Simulation summary

Sr6Te3S2Se (C2) by BEEF-vdW (remark: doubtful: it includes the strain energy of another functional's geometry) -> mixing enthalpy with respect to C2/m Sr₆S₅Se and C2/m Sr₆Te₅Se 36.70 meV atom⁻¹
Sr₆TeS₄Se (C2/m) by HSE12s (remark: doubtful: it includes the strain energy of another functional's geometry) -> mixing enthalpy with respect to C2/m Sr₆S₅Se and C2/m Sr₆Te₅Se 28.47 meV atom⁻¹